First-principles data

crystal	space group	system	method	ionization potential [eV]
MgZn2O3	P-3m1	(11-20) surface, 9.0 Å film	TM	5.03